harmonic transition-state theory on optB88-vdW//rev-vdW-DF2 gives the reaction MoCl5* + SiI3* → MoCl4* + SiClI3* on Si-terminated hexagonal MoSi2(10-11) (remark: the same calculation in rev-vdW-DF2 missed its lab check on barriers; the surface itself rearranges; the path may rise further; a much lower path may exist; only an estimate, as no saddle converged) a log10 of the site-normalized backward rate constant in s⁻¹ at unit coverages, 300 °C of 4.6. harmonic transition-state theory on r2SCAN+rVV10//rev-vdW-DF2 predicts that the reaction Rh(cyclo[CH2CH2CHCHCH2CHCHCH])(EtCp)* → Rh(EtCp)* + cyclo[CH2CH2CHCHCH2CHCHCH]* on Rh(100) (remark: the same calculation in rev-vdW-DF2 missed its lab check on barriers; close to its periodic image, so may depend on the cell's size; the barrier may be far too high, as the path may not begin at the reactant's lowest pose; the path may not begin at the reactant's pose; DFT didn't follow the whole path; the saddle is mainly another motion than the bond's breaking) has a log10 of the site-normalized backward rate constant in s⁻¹ at unit coverages, 300 °C of 3.5.